Formula & Space group & Case & measured & Functional & Remark & Result \\
\hline
Rb$_2$CaSe$_2$O$_8$ & R$\bar{3}$m & at the lattice parameters of Rb$_2$PbSe$_2$O$_8$ & - & HSE06 & - & bulk modulus K 28 GPa \\
CoNi & P-3m1 & - & CoNi (Fm-3m): saturation moment per atom 1.2 μB (extrapolated to 0 K and infinite field, magnetic induction) & TASK & - & magnetization M 1.3 μB per atom \\
NbVSi$_3$C$_5$ & P3m1 & - & - & GGA-PBEsol & - & atomic volume 11 A^3/atom \\
Ti2PdNi3Al2 & P3m1 & +1% uniaxial strain along [1-100] & - & GGA-PBEsol & - & atomic volume 14 A^3/atom \\
ordered Ta$_{0.5}$Nb$_{0.5}$Co$_2$Mo & P$\bar{4}$m2 & - & - & PBEsol+DMFT & - & calculated band gap 0.0 eV \\
ordered Sc$_{0.25}$Ga$_{0.25}$In$_{0.25}$Al$_{0.25}$N & Pm & - & - & RPA@r2SCAN & - & ΔE$_f$ -1.0 eV per atom \\
Mn$_4$NiIr$_3$ & I4/mmm & - & - & GGA-PBEsol & - & bulk modulus K 213 GPa \\
Ca$_2$MoO$_5$ & I4mm & - & - & HSE06 & - & ΔE$_f$ -2.5 eV per atom \\
Hf$_{10}$PdPt & C2/m & - & - & GGA-PBEsol & - & atomic volume 20 A^3/atom \\
AgCu$_2$PTe$_4$ & I$\bar{4}$2m & - & - & GGA-PBEsol & - & ΔE$_f$ 0.0 eV per atom \\
Ba2NiZn3Si2 & P3m1 & - & - & r2SCAN+rVV10 & - & atomic volume 22 A^3/atom \\
HfVAg & P4/nmm & - & - & GGA-PBEsol & - & ΔE$_f$ 0.0 eV per atom \\
HfV$_2$SnS$_8$ & P2/m & FM state & - & rVV10 & - & atomic volume 21 A^3/atom \\
Mn$_2$FePd$_6$ & Fmmm & strained +1.5% in shear between [100] and [010] & - & GGA-PBEsol & not the ground state & magnetization M 1.4 μB per atom \\
ordered Sn$_{0.5}$Ge$_{0.5}$O$_2$ & Cmmm & - & - & SevenNet-0 (machine-learned potential) & - & bulk modulus K 197 GPa \\
Ba$_4$Pd & Pm$\bar{3}$m & - & - & MACE-MPA-0 (machine-learned potential) & - & lowest ω$_{opt}$(Γ) (< 0 if imaginary) 34.90 cm^-1 \\